Calculated properties

| crystal | system | theory | ionisation energy [eV] |
|---|---|---|---|
| TlBr | freestanding sheet | HSE06@PBE | 6.06 |